We ran r²SCAN on Ta3Sb5O16 in P1 and found that its ΔEf is -2.14 eV per atom.